Computed values

cubic LuNi₂Bi (space group Fm3̄m); r2SCAN; density: 12.26 g/cm³; cohesive energy: 4.22 eV/atom; states at Fermi level: 0.43 per eV per atom